Computed values

| compound | space group | theory | result |
|---|---|---|---|
| SnBSe3 | P1, No. 1 | r2SCAN+rVV10 shifted to the HSE06 gap | refractive index at long wavelengths 3.08; electronic permittivity 9.47; refractive index at 589 nm 3.50; birefringence at long wavelengths 0.828; birefringence at 589 nm 0.426; onset of direct absorption at 1 per μm 1.71 eV |
| Cs2NaAsBr6 | Fm-3m | r2SCAN+rVV10 | electron effective mass 0.44 m_e |
| Y2GaSi2 | P4/mbm, No. 127 | r2SCAN meta-GGA | field gradient Vzz (Si) -3.65 ×10²¹ V/m²; field gradient's asymmetry (Si) 0.30 |
| Pd4Pt3In | C2/m, No. 12 | r2SCAN meta-GGA | nearest neighbours (Pd–Pt) 2.76 Å; nearest neighbours (Pd–In) 2.79 Å |
| Hf2Rh3 | C2/m, No. 12 | r2SCAN meta-GGA | interband ε2 (0.5 eV) 58; interband ε2 (0.75 eV) 43; interband ε2 (1 eV) 40; interband ε2 (1.25 eV) 35; interband ε2 (1.5 eV) 27; interband ε2 (2 eV) 22 |
| TiFe4P2 | P42/mnm, No. 136 | r2SCAN meta-GGA | field gradient Vzz (Ti) 0.50 ×10²¹ V/m²; field gradient's asymmetry (Ti) 0.38; quadrupole coupling size (Ti) 3.00 MHz; highest NQR line (Ti) 0.633 MHz; field gradient Vzz (Fe) -3.25 ×10²¹ V/m²; field gradient's asymmetry (Fe) 0.45 |
| Y4PBr6 | Pbam, No. 55 | r2SCAN+rVV10 | plasma frequency 1.31 eV; rms Fermi velocity 3.68 ×10⁵ m/s; resistivity times mean free path 109 ×10⁻¹⁶ Ω m²; lowest plasma frequency 0.30 eV; highest plasma frequency 2.24 eV; resistivity times mean free path along best axis 38.2 ×10⁻¹⁶ Ω m² |
| RbRhF5 | Imma, No. 74 | HSE06 hybrid DFT | calculated least direct gap 2.70 eV |
| Ba2Sr3CaMg2Si4O16 | Pm, No. 6 | r2SCAN meta-GGA | electron effective mass 0.44 m_e |
| C18H14N2O3 | P-1, No. 2 | r2SCAN+rVV10 | electrons per atom (filled shells, N 2p) 3.4; band centre from the valence band top (filled shells, N 2p) -5.12 eV |
| VSiO(PO4)2 | P4/ncc | r2SCAN+U | electron mass (along c) 2.1 m_e |
| Sr7Pt3 | Pnma, No. 62 | r2SCAN meta-GGA | elastic constant (C44) 6.0 GPa; elastic constant (C55) 20.9 GPa; elastic constant (C66) 17.8 GPa |